DFT results

Sn2CaSrP2 in P4mm, tetragonal was studied in r2SCAN+rVV10, where its shear modulus equals 29.2 GPa, its Young's modulus equals 73.4 GPa, its Poisson ratio equals 0.26, its density equals 4.41 g/cm³, its hydrostatic bulk modulus equals 50.2 GPa and its universal anisotropy index equals 1.5.

Mg2SiSe4 in I-42m, tetragonal was studied in r2SCAN+rVV10, where its shear modulus equals 13.3 GPa, its Young's modulus equals 35.2 GPa, its Poisson ratio equals 0.32, its density equals 3.51 g/cm³, its hydrostatic bulk modulus equals 33.5 GPa and its universal anisotropy index equals 2.0.

Within r2SCAN+rVV10, Y2Cs3Br9 in R-3c, rhombohedral is found to have a shear modulus of 7.8 GPa, a Young's modulus of 20.3 GPa, a Poisson ratio of 0.29, a density of 4.26 g/cm³, a hydrostatic bulk modulus of 16.2 GPa and a universal anisotropy index of 0.53.

Within DFT-r2SCAN, Ga3Ta2Zr3 in P6_3/mcm, hexagonal is found to have a shear modulus of 91.4 GPa, a Young's modulus of 227 GPa, a Poisson ratio of 0.24, a density of 9.35 g/cm³, a hydrostatic bulk modulus of 145 GPa and a universal anisotropy index of 0.13.

Sn2Zn2CaSr in P-3m1, trigonal was studied in DFT-r2SCAN, where its shear modulus equals 34.9 GPa, its Young's modulus equals 83.1 GPa, its Poisson ratio equals 0.19, its density equals 5.17 g/cm³, its hydrostatic bulk modulus equals 40.4 GPa and its universal anisotropy index equals 0.78.

Within DFT-r2SCAN, PdNi4V5 in P4/mmm, tetragonal is found to have a shear modulus of 86.4 GPa, a Young's modulus of 226 GPa, a Poisson ratio of 0.31, a density of 8.12 g/cm³, a hydrostatic bulk modulus of 197 GPa and a universal anisotropy index of 2.0.

Within DFT-r2SCAN, NaZn(SO4)F in C2/c is found to have a shear modulus of 30.4 GPa, a Young's modulus of 79.8 GPa, a Poisson ratio of 0.31, a density of 3.65 g/cm³, a hydrostatic bulk modulus of 68.8 GPa and a universal anisotropy index of 0.92.

Within r2SCAN+U, MgNiAl4O8 in R3m is found to have a shear modulus of 109 GPa, a Young's modulus of 278 GPa, a Poisson ratio of 0.28, a density of 4.03 g/cm³, a hydrostatic bulk modulus of 208 GPa and a universal anisotropy index of 0.68.